[r2SCAN+rVV10] tetragonal thallium indium chloride (TlInCl2) (P4mm, tetragonal): magnetic moment per atom = 0.0 μB/atom